With r2SCAN, we obtain for a (11-20)-oriented ordered In0.5Ga0.5N surface in R3m, rhombohedral (10.2-Å-thick slab) an E_vac − E_CBM of 4.61 eV.